At the r2SCAN meta-GGA level, Ba₂GaPd₂ (C2/c) shows a hyperbolic bandwidth of 0.00 eV and an average interband dielectric loss factor ε″ over the 800–2500 nm band of 35. At the r2SCAN meta-GGA level, Ga₃NiSr₃ (C2/m) shows an average Bader charge of Sr of 1.28 e, an average Bader charge of Ni of -0.86 e and an average Bader charge of Ga of -1.00 e. According to r2SCAN meta-GGA, PrNiSi2 (Cmcm) has a shear modulus of 72.9 GPa, an elastic modulus (E) of 182 GPa, a Poisson's ratio of 0.25, a volumetric mass density of 6.08 g/cm3, an incompressibility K of 120 GPa and an AU of 0.24. At the r2SCAN meta-GGA level, Pt₃Zr₇ (P6₃mc) (remark: metallic, and in good metals electrons carry most of the heat) shows a ratio of bulk to shear moduli (K/G) of 3.28, a longitudinal wave velocity of 4.14 km/s, a transverse speed of sound of 1.93 km/s, a mean acoustic wave velocity of 2.17 km/s, a θD of 232 K and a minimum lattice thermal conductivity κ_min of 0.57 W/(m·K). According to r2SCAN meta-GGA, MnP₂Zr₆ (P6̄2m) has a Zr 4d projected DOS at the Fermi level (states/eV per Zr atom) of 0.65, a Mn 3d projected DOS at the Fermi level (states/eV per Mn atom) of 0.49 and a P 3p projected DOS at the Fermi level (states/eV per P atom) of 0.072. According to r2SCAN meta-GGA, AlRuZn₂ (Immm) has a Bader volume averaged over Ru sites of 21.6 Å^3, a Bader volume averaged over Zn sites of 12.9 Å^3 and a Bader volume averaged over Al sites of 6.7 Å^3. At the HSE06 hybrid DFT level, MgGa2SiN4 (I-42m) shows a theoretical lowest direct bandgap of 4.38 eV and a theoretical band gap with SOC of 4.19 eV. At the HSE06 hybrid DFT level, SrGaTaO5 (C2/c) shows a theoretical energy gap of 5.25 eV. According to r2SCAN meta-GGA, the 57Fe Mössbauer spectrum of FeGeSi30 (P1) has an isomer shift at Fe nuclei relative to bcc Fe of -0.22 mm/s, a Fe quadrupole splitting of 0.08 mm/s, a principal EFG component Vzz at the Fe site of 0.46 ×10²¹ V/m² and a Fe quadrupolar asymmetry parameter ηQ of 0.78. At the r2SCAN meta-GGA level, Al₃NiSc₂ (P6₃/mmc) shows a closest Ni–Al contact distance of 2.56 Å and a closest Sc–Al contact distance of 2.99 Å. According to r2SCAN meta-GGA, VFeRuSi (F-43m) has a plasma energy ħω_p of 2.70 eV, a root-mean-square Fermi velocity of 2.56 ×10⁵ m/s and a ρλ of 18.8 ×10⁻¹⁶ Ω m². According to r2SCAN+rVV10, SiF₄ (silicon(IV) fluoride) (I4̄3m) has a closest Si–F contact distance of 1.56 Å. According to r2SCAN+rVV10, Mo₆Te₈Y (R3̄) has an average Bader charge of Y of 1.84 e, an average Bader charge of Mo of 0.57 e and an average Bader charge of Te of -0.65 e. At the r2SCAN meta-GGA level, Zr2Pd2Ag2InAl (P-4m2) shows an unscreened Drude plasma frequency ħω_p of 3.69 eV, a minimum unscreened plasma energy over polarizations of 3.51 eV, a lowest plasmon frequency of 13.03 eV, a solar-weighted absorptance of an optically thick sample of 50 %, a light transmittance τv of a 10 nm layer of 34 % and a hyperbolic bandwidth of 0.00 eV. At the r2SCAN+rVV10 level, Cl₆Cs₂NaPu (I4/m) shows a magnetic moment per atom of 0.50 Bohr magnetons per atom. According to r2SCAN meta-GGA, Ca₃Ni₂Sn₃ (Cmcm) has an interband ε2 at 3 eV of 9.1 and an interband ε2 at 5 eV of 6.5. According to HSE06 hybrid DFT, HfNa₂Np₂S₆ (C2/m) has a theoretical lowest direct bandgap of 1.62 eV. At the r2SCAN+rVV10 level, Br₆CdGa₂ (C2/c) shows a theoretical energy gap of 3.03 eV. According to r2SCAN meta-GGA, Li₂MgO₄Zr (I4̄m2) has an energy offset between the first and second valence bands of 0.39 eV. At the r2SCAN meta-GGA level, LaNi₄Sn₁₂ (Im3̄) shows a density of states at the Fermi energy including spin-orbit interaction of 0.39 per eV per atom. According to r2SCAN meta-GGA, Ga₂Nb₂Sc (P4/mbm) has a shear modulus of 90.7 GPa, an elastic modulus (E) of 224 GPa, a Poisson's ratio of 0.23, a volumetric mass density of 6.98 g/cm3, an incompressibility K of 140 GPa and an AU of 0.38. According to r2SCAN meta-GGA, Sc5Ni2Ag (I4/mcm) has an average volume per atom of 19.4 Å3/atom. According to r2SCAN meta-GGA, SrCa2S3 (Immm) has an electron effective mass mn* (density of states) of 1.1 m_e, a Nc at room temperature of 2.8e+19 per cm³, a gap to the next-higher conduction band of 0.66 eV, an effective mass (holes) of 0.91 m_e, a hole DOS mass mdh of 1.5 m_e and a VB effective density of states at room temperature of 4.8e+19 per cm³. At the r2SCAN meta-GGA level, CuGaLaZn₂ (Imm2) shows an unscreened Drude plasma frequency ħω_p of 4.91 eV, a minimum unscreened plasma energy over polarizations of 4.13 eV, a lowest plasmon frequency of 12.88 eV, a Q_LSP (−ε′/ε″) at 633 nm of 0.34, a solar-weighted absorptance of an optically thick sample of 36 % and a light transmittance τv of a 10 nm layer of 28 %.